First-principles data

Compound, Space group, System, Functional, Remark, Ground-state partial charge on strontium from Bader analysis [e]
monoclinic HfO2, P21/c, "Sr on Hf's site next to a vacancy of O, charge -2, on the O site with 3 Hf at 2.04 to 2.14 Å, atom: Sr with 6 O at 2.28 to 2.56 Å, part of the defect", r²SCAN, the vacancy's electrons may be shared out unevenly, 1.51